DFT results

According to HSE06 hybrid DFT, interstitial nickel next to a zinc substitutional in silicon (Si) (charge -1, spin 1/2, about Cs symmetry, nucleus: Si with 4 Si at 2.36 Å, 8.01 Å from the atom with the most spin, mean of 2 alike) has a Voronoi spin population of the atom of 0.010 electrons, a local s-channel spin population (PAW-sphere projection) of 0.001 electrons and a p-projected spin magnetization within the atom's PAW sphere of 0.004 electrons. At the PBEsol on HSE06 geometries level, a nitrogen-on-oxygen substitution next to an aluminum-on-yttrium substitution in bixbyite yttria (charge +2, spin 1/2, on the Y site with 6 O at a mean 2.28 Å, about C1 symmetry, nucleus: Y with 6 O at 2.19 to 2.54 Å, 3.47 Å from the atom with the most spin) shows a Voronoi spin population of the atom of 0.006 electrons. At the r²SCAN on HSE06 geometries level, B on Si's site next to F on C's site in 4H-SiC (P63mc) (4H polytype, charge +1, spin 1/2, on the hexagonal site of Si and the quasi-cubic site of C, about C1 symmetry, nucleus: C with 4 Si at 1.88 to 1.89 Å, 4.59 Å from the atom with the most spin) (remark: this charge is never the stable one) shows a Voronoi spin population of the atom of 0.015 electrons. At the PBEsol on HSE06 geometries level, a niobium-on-hafnium substitution next to a barium-on-hafnium substitution in m-hafnia (charge 0, spin 1/2, about C1 symmetry, nucleus: Nb with 7 O at 1.82 to 2.28 Å, part of the defect, 4.68 Å from the atom with the most spin) (remark: this charge is never the stable one) shows a Voronoi spin population of the atom of 0.000 electrons. At the DD-PBE0 on HSE06 geometries level, Hf on Si's site next to interstitial Na in alpha-quartz SiO2 (P3221) (charge 0, spin 1/2, about C1 symmetry, nucleus: Hf with 4 O at 1.95 to 2.03 Å, part of the defect and with the most spin) (remark: this charge is never the stable one) shows a Voronoi spin population of the atom of 0.613 electrons. At the PBEsol on HSE06 geometries level, a tantalum-on-hafnium substitution in ordered Hf0.5Zr0.5O2 (Pc, monoclinic) (polar orthorhombic phase, Hf and Zr in alternate (001) planes, charge 0, spin 1/2, about C1 symmetry, nucleus: Zr with 7 O at 2.04 to 2.26 Å, 3.92 Å from the atom with the most spin) shows a Voronoi spin population of the atom of 0.015 electrons. At the r²SCAN on HSE06 geometries level, C on Al's site next to Ca on Al's site in α-Al2O3 (R-3c) (charge -3, spin 1/2, about C1 symmetry, nucleus: C with 2 O at 1.41 to 1.46 Å, 1 Al at 2.04 Å and 1 Ca at 2.75 Å, part of the defect and with the most spin) shows a Voronoi spin population of the atom of 0.736 electrons. At the r²SCAN on HSE06 geometries level, Li on Ga's site next to Sc on Ga's site in wurtzite GaN (P63mc) (charge -1, spin 1/2, about C1 symmetry, nucleus: Sc with 4 N at 1.99 to 2.11 Å, part of the defect, 4.65 Å from the atom with the most spin) shows a Voronoi spin population of the atom of 0.003 electrons. At the PBEsol on HSE06 geometries level, Ir on Zr's site in monoclinic ZrO2 (P21/c) (charge +2, spin 3/2, about C1 symmetry, nucleus: Zr with 7 O at 2.03 to 2.42 Å, 3.4 Å from the atom with the most spin) shows a Voronoi spin population of the atom of 0.008 electrons. According to DD-PBE0 on HSE06 geometries, Ga on Al's site next to Hf on Al's site in wurtzite AlN (P63mc) (charge 0, spin 1/2, about C1 symmetry, nucleus: Hf with 5 N at 2.02 to 2.94 Å, part of the defect and with the most spin) has a Voronoi spin population of the atom of 0.322 electrons. According to r²SCAN on HSE06 geometries, Pd on Ga's site in zinc-blende GaAs (F-43m) (charge -1, spin 1, about C3v symmetry, nucleus: Pd with 4 As at 2.44 to 2.46 Å, part of the defect and with the most spin) (remark: the ground state is unsure; sensitive to the k-mesh) has a Voronoi spin population of the atom of 0.669 electrons. At the r²SCAN on HSE06 geometries level, an oxygen-site vacancy next to a lanthanum-on-hafnium substitution in hafnium silicate (HfSiO4) (I41/amd, tetragonal) (charge +2, spin 1/2, about C1 symmetry, nucleus: Si with 4 O at 1.60 to 1.65 Å, 1.65 Å from the atom with the most spin) (remark: the defect's images may have set the spin's place) shows a Voronoi spin population of the atom of -0.010 electrons.